Formula	System	Functional	Remark	Result
amorphous InGaZnO₄ quenched at 3 K/ps	O atom (bonded to 3 In and 1 Ga at 1.81 to 2.49 Å), quenched sample no. 1, free of defects	DFT-r2SCAN	such values missed their lab check; a learned potential made the glass; the sign means little, as η is near 1	¹⁷O quadrupolar coupling constant C_Q 3.11 MHz; quadrupolar asymmetry 0.96
amorphous 4:1:1 indium-gallium-zinc oxide	O atom (bonded to 2 In and 1 Ga; 3.20 Å from the defect) at an O vacancy holding one H (charge -1; as H on metal; the missing O was bonded to 2 In and 1 Ga; nearest metals In at 1.7 Å, In at 1.8 Å, In at 2.1 Å, In at 3.0 Å and In at 3.6 Å)	DFT-r2SCAN	such values missed their lab check; a learned potential made the glass; it may ionize in a larger cell; metals trap two of the electrons, and in HSE06 such forms are almost never as stable as charge +1	¹⁷O quadrupolar coupling constant C_Q 4.63 MHz; quadrupolar asymmetry 0.73
amorphous In2O3	O atom (bonded to 3 In; 2.44 Å from the defect) at an O vacancy holding one H (charge +1; as H on metal; the missing O was bonded to 4 In; nearest metals In at 2.2 Å, In at 2.2 Å, In at 2.4 Å, In at 2.6 Å and In at 3.6 Å)	HSE06 on r2SCAN geometries	such values missed their lab check; a learned potential made the glass; includes a lasting rearrangement of the glass	¹⁷O quadrupolar coupling constant C_Q 6.43 MHz
amorphous In-Ga-Zn oxide (In:Ga:Zn = 2:1:1)	O atom (bonded to 3 Ga; 3.17 Å from the defect) at an O vacancy holding one H (charge -1; as H on metal; the missing O was bonded to 2 Ga and 1 Zn; nearest metals Ga at 1.7 Å, Ga at 1.9 Å, Zn at 2.4 Å, Ga at 2.6 Å and Ga at 3.7 Å)	HSE06 on r2SCAN geometries	such values missed their lab check; a learned potential made the glass; the structure isn't a minimum in HSE06; metals trap two of the electrons, and in HSE06 such forms are almost never as stable as charge +1	¹⁷O quadrupolar coupling constant C_Q 6.01 MHz
amorphous Ga-Zn mixed oxide with a molar Ga-to-Zn ratio of 5:1	O atom (bonded to 3 Ga; 3.07 Å from the defect) at an O vacancy holding one H (charge -1; as H on metal; the missing O was bonded to 2 Ga and 2 Zn; nearest metals Ga at 1.4 Å, Ga at 1.7 Å, Ga at 2.1 Å, Ga at 3.0 Å and Ga at 3.6 Å)	DFT-r2SCAN	such values missed their lab check; a learned potential made the glass; metals trap two of the electrons, and in HSE06 such forms are almost never as stable as charge +1	¹⁷O quadrupolar coupling constant C_Q -5.81 MHz; quadrupolar asymmetry 0.88
amorphous 1:3:2 indium-gallium-zinc oxide	O atom (bonded to 2 Ga and 1 Zn at 1.84 to 1.92 Å) (the lower in coupling of 2 such), quenched sample no. 5, free of defects	HSE06 on r2SCAN geometries	such values missed their lab check; a learned potential made the glass	¹⁷O quadrupolar coupling constant C_Q 5.00 MHz
amorphous In-Ga-Zn oxide (In:Ga:Zn = 3:1:1)	O atom (bonded to 3 In and 1 Zn at 2.00 to 2.29 Å), defect-free, quenched sample 2	HSE06 on r2SCAN geometries	such values missed their lab check; a learned potential made the glass	¹⁷O quadrupolar coupling constant C_Q -2.25 MHz
amorphous 1:2:1 indium-gallium-zinc oxide	O atom (neighbours Zn at 1.90 Å (which has 4 O), Ga at 1.98 Å (5 O), In at 2.16 Å (5 O), In at 2.26 Å (5 O); 2.76 Å from the defect) at an O vacancy holding one H (charge -1; as H on metal; the missing O was bonded to 2 In and 1 Ga; nearest metals Ga at 1.6 Å, In at 1.9 Å, In at 2.3 Å, In at 3.2 Å and Zn at 3.3 Å)	HSE06 on r2SCAN geometries	such values missed their lab check; a learned potential made the glass; metals trap two of the electrons, and in HSE06 such forms are almost never as stable as charge +1	¹⁷O quadrupolar coupling constant C_Q -2.05 MHz; quadrupolar asymmetry 0.49
amorphous In-Zn mixed oxide with a molar In-to-Zn ratio of 1:1	O atom (bonded to 3 In and 1 Zn; to 4 In and 1 Zn without the defect; 3.78 Å from the defect) at interstitial H (charge -1; as H on metal; nearest metals Zn at 1.7 Å, In at 1.8 Å, Zn at 2.7 Å, Zn at 2.8 Å and Zn at 2.8 Å)	DFT-r2SCAN	such values missed their lab check; a learned potential made the glass; usually not the lowest form at this charge	¹⁷O quadrupolar coupling constant C_Q 3.62 MHz; quadrupolar asymmetry 0.47
amorphous In-Ga oxide (In:Ga = 1:1)	O atom (bonded to 3 In and 1 Ga; 3.83 Å from the defect) at an O vacancy holding two H (charge 0; as two H on metals; the missing O was bonded to 1 In and 2 Ga; nearest metals Ga at 1.9 Å, Ga at 2.0 Å, In at 2.2 Å, In at 3.5 Å and Ga at 3.7 Å)	DFT-r2SCAN	such values missed their lab check; a learned potential made the glass; the sign means little, as η is near 1	¹⁷O quadrupolar coupling constant C_Q -2.34 MHz; quadrupolar asymmetry 1
Ga₂O₃ in the amorphous state	O atom (bonded to 3 Ga; 2.65 Å from the defect) at an O vacancy holding one H (charge -1; as H on metal; the missing O was bonded to 3 Ga; nearest metals Ga at 1.5 Å, Ga at 1.7 Å, Ga at 2.2 Å, Ga at 2.9 Å and Ga at 3.4 Å)	DFT-r2SCAN	such values missed their lab check; a learned potential made the glass; metals trap two of the electrons, and in HSE06 such forms are almost never as stable as charge +1; includes a lasting rearrangement of the glass	¹⁷O quadrupolar coupling constant C_Q 4.98 MHz; quadrupolar asymmetry 0.52
amorphous 1:1:4 indium-gallium-zinc oxide	O atom (bonded to 2 Ga and 2 Zn; 3.95 Å from the defect) at interstitial H (charge -1; as a hydroxyl; nearest metals Ga at 2.5 Å, Zn at 2.6 Å, Zn at 2.6 Å, In at 2.6 Å and Zn at 2.7 Å)	DFT-r2SCAN	such values missed their lab check; a learned potential made the glass; it may ionize in a larger cell; metals trap two of the electrons, and in HSE06 such forms are almost never as stable as charge +1	¹⁷O quadrupolar coupling constant C_Q 2.85 MHz; quadrupolar asymmetry 0.89
amorphous In-Zn mixed oxide with a molar In-to-Zn ratio of 1:3	O atom (bonded to 2 In and 2 Zn; 3.14 Å from the defect) at interstitial H (charge -1; as H on metal; nearest metals Zn at 1.6 Å, Zn at 1.9 Å, In at 2.7 Å, Zn at 2.9 Å and Zn at 2.9 Å)	LAK on r2SCAN geometries	such values missed their lab check; a learned potential made the glass; usually not the lowest form at this charge; includes a lasting rearrangement of the glass	¹⁷O quadrupolar coupling constant C_Q 4.00 MHz
amorphous 2:2:1 indium-gallium-zinc oxide	O atom (bonded to 1 In, 1 Ga and 1 Zn at 1.88 to 2.08 Å), quenched sample no. 1, free of defects	DFT-r2SCAN	such values missed their lab check; a learned potential made the glass	¹⁷O quadrupolar coupling constant C_Q 3.49 MHz; quadrupolar asymmetry 0.31
amorphous In-Ga-Zn oxide (In:Ga:Zn = 1:3:6)	O atom (bonded to 1 Ga and 3 Zn; 3.61 Å from the defect) at an O vacancy holding one H (charge -1; as H on metal; the missing O was bonded to 1 Ga and 2 Zn; nearest metals Ga at 1.5 Å, Zn at 1.7 Å, Zn at 1.8 Å, Zn at 2.7 Å and Ga at 3.3 Å)	LAK on r2SCAN geometries	such values missed their lab check; a learned potential made the glass; metals trap two of the electrons, and in HSE06 such forms are almost never as stable as charge +1; the sign means little, as η is near 1	¹⁷O quadrupolar coupling constant C_Q 1.22 MHz
amorphous In-Ga mixed oxide with a molar In-to-Ga ratio of 3:1	O atom (bonded to 3 In and 1 Ga; 2.96 Å from the defect) at an O vacancy (charge +2; the missing O was bonded to 3 In; nearest metals In at 2.3 Å, In at 2.5 Å, In at 2.6 Å, In at 2.6 Å and Ga at 3.5 Å)	HSE06 on r2SCAN geometries	such values missed their lab check; a learned potential made the glass	¹⁷O quadrupolar coupling constant C_Q -2.27 MHz